Computed values

We ran r²SCAN on HfRhAu in No. 107 and found that its average Bader volume of Hf is 12.5 Å3, its average Bader volume of Rh is 18.6 Å3 and its average Bader volume of Au is 20.7 Å3.
We ran r²SCAN on Hf2ZrNbO in P4/mmm and found that its average Bader volume of Hf is 17.9 Å3, its average Bader volume of Zr is 16.6 Å3, its average Bader volume of Nb is 26.2 Å3 and its average Bader volume of O is 9.8 Å3.
When CuAuTe2 in No. 12 is calculated with r2SCAN+rVV10, the average Bader volume of Cu is 14.7 Å3, the average Bader volume of Au is 24.7 Å3 and the average Bader volume of Te is 28.0 Å3.
When Cu6Se2S in No. 12 is calculated with r²SCAN, the average Bader volume of Cu is 13.4 Å3, the average Bader volume of Se is 27.3 Å3 and the average Bader volume of S is 20.4 Å3.
When YRhGa4 in Pmma is calculated with r²SCAN, the average Bader volume of Y is 16.1 Å3, the average Bader volume of Rh is 19.5 Å3 and the average Bader volume of Ga is 17.6 Å3.
We ran r2SCAN+rVV10 on Y8AsP3Te3 in No. 166 and found that its average Bader volume of Y is 18.8 Å3, its average Bader volume of As is 33.0 Å3, its average Bader volume of P is 32.3 Å3 and its average Bader volume of Te is 40.5 Å3.
We ran r2SCAN+rVV10 on CsLi2ICl2 in No. 11 and found that its average Bader volume of Cs is 39.8 Å3, its average Bader volume of Li is 3.6 Å3, its average Bader volume of I is 56.2 Å3 and its average Bader volume of Cl is 37.9 Å3.
When CaNi4Ga in No. 65 is calculated with r²SCAN, the average Bader volume of Ca is 12.4 Å3, the average Bader volume of Ni is 14.0 Å3 and the average Bader volume of Ga is 14.9 Å3.
We ran r²SCAN on Pd5Pt4Ag in P4/mmm and found that its average Bader volume of Pd is 14.4 Å3, its average Bader volume of Pt is 16.3 Å3 and its average Bader volume of Ag is 15.5 Å3.
We ran r2SCAN+rVV10 on SiOCl2 in No. 2 and found that its average Bader volume of Si is 3.4 Å3, its average Bader volume of O is 17.8 Å3 and its average Bader volume of Cl is 34.1 Å3.
When Fr2RbCuF6 in No. 225 is calculated with r²SCAN, the average Bader volume of Fr is 37.7 Å3, the average Bader volume of Rb is 23.3 Å3, the average Bader volume of Cu is 7.0 Å3 and the average Bader volume of F is 14.9 Å3.
When Pd5Cu6Au in Cmmm is calculated with r²SCAN, the average Bader volume of Pd is 15.6 Å3, the average Bader volume of Cu is 10.8 Å3 and the average Bader volume of Au is 17.6 Å3.